Calculated properties

ordered SrCdSi0.5Ge0.5 in P4mm | PET-MAD-S 1.6 (machine-learned potential) | bulk modulus: 48 GPa
Pd5Sn in R32 | DFT (PBEsol) | bulk modulus: 188 GPa
LiScTe2 in P-3m1 | MACE-MPA-0 (machine-learned potential) | bulk modulus: 37 GPa
MgP4O8 in P-1 | DFT (PBEsol) | bulk modulus: 32 GPa
Zr2Ti2PbP in I4mm | DFT (PBEsol) | bulk modulus: 132 GPa
Ba2PdCuSb2 in P-6m2 | DFT (PBEsol) | bulk modulus: 54 GPa
RuAs4 in P-1 | SevenNet-l3i5 (machine-learned potential) | bulk modulus: 107 GPa
ordered Mg0.5Zn0.5La in Fm-3m | HISS | bulk modulus: 40 GPa